[transition-state theory on r2SCAN+rVV10] non-crystalline SiO₂ with 4.1 surface OH groups per square nanometer, (benzene)(1,3-cyclohexadiene)ruthenium adsorbed on a full inhibitor layer of acetic acid (bound by AcOH + OH* → C2H3O2* + H2O; 3.4 per nm²), less one molecule per cell,, 1.45 nm² surface unit cell, gas-phase pressure of 10 Pa (remark: not checked against measurements; one patch of a glass that a learned potential made; the slab has a lower form; with estimated vibrations): log10 θeq of the intact molecule at 250 °C, neglecting reactions = -7.7
[transition-state theory on r2SCAN+rVV10] amorphous Si₃N₄ film surface with NH₂ and NH site densities of 4.3 and 4.3 nm⁻², respectively, tetrakis(dimethylamido)titanium adsorbed on a full inhibitor layer of acetic acid (bound by AcOH + NH2* → C2H3O2* + NH3; 4.3 per nm²), 1.16 nm² surface unit cell, gas-phase pressure of 10 Pa (remark: not checked against measurements; one patch of a glass that a learned potential made; the slab has a lower form; with estimated vibrations): log10 θeq of the intact molecule at 250 °C, neglecting reactions = -7.3